Calculated properties

formula	space group	method	ΔE$_f$ [eV atom⁻¹]
Sc$_3$Ni$_7$B$_2$	P6$_3$/mmc	DFT-PBEsol	-0.6
rhombohedral KTi4N5	No. 166	DFT-r2SCAN	-1.6
TaPd$_{10}$Cu$_4$	I4/m	DFT-r2SCAN	-0.2
InSe2	C2/m	r2SCAN+rVV10	-0.5
Cu2TiTeS2	P-3m1	DFT-r2SCAN	-0.7
Rb$_2$Na$_4$Ba$_6$Sr$_3$Te$_{12}$	P4/mmm	vdW-DF-cx	-1.5
Mo$_2$O$_5$(TeO$_3$)	P$\bar{1}$	r2SCAN+rVV10	-1.8
Ti3Re2AuHg	I4mm	DFT-r2SCAN	-0.4
LaTe$_3$	P2$_1$/m	r2SCAN+D4	-1.1
Cu$_3$Ga$_4$Se$_8$	P1	r2SCAN+rVV10	-0.6
CuAlSi2N4	Pc	DFT-r2SCAN	-1.1
Rb3Zr2I7	Amm2	r2SCAN+rVV10	-1.3
PdPt$_3$Sc$_4$O$_{14}$	R$\bar{3}$m	DFT-PBEsol	-2.0
Pa$_3$Co$_3$Sb$_4$	I$\bar{4}$3d	DFT-r2SCAN	-0.7
LaPd$_4$B	Pnma	DFT-r2SCAN	-0.7
Sr3Mg3Sb4	I-43d	DFT-r2SCAN	-0.8